Simulation summary

| formula | symmetry | theory | remark | ΔE_mix vs. F4̄3m CdS and F4̄3m CdO [meV/atom] |
|---|---|---|---|---|
| Cd₂OS | P4̄m2, tetragonal | r2SCAN | doubtful: the cell and its end members may not have kept one structure | 56.40 |
| Cd4SO3 | P-43m | r2SCAN+rVV10 | doubtful: it includes the strain energy of another functional's geometry | 42.41 |